First-principles data

We ran HSE on a defect pair of a gallium-for-silicon substitution and a carbon-for-silicon substitution (Ga_Si–C_Si) in alpha-quartz SiO2 (charge 0, spin 1/2, about C1 symmetry, nucleus: Si with 4 O at 1.61 to 1.62 Å, 3.52 Å from the atom with the most spin) (remark: the isotropic part lacks core polarization) and found that its isotropic ²⁹Si hyperfine coupling a is 1.72 MHz and its axial ²⁹Si hyperfine coupling b (A∥ = a + 2b) is -0.42 MHz.

When an O atom (bonded to 2 In and 1 Ga at 1.85 to 2.16 Å) in amorphous InGaZnO4 (cooled at 3 K/ps) (defect-free, quenched sample 2) is calculated with r²SCAN with semicore states (remark: such values missed their lab check; a learned potential made the glass), the quadrupole coupling C_Q of ¹⁷O is -3.80 MHz.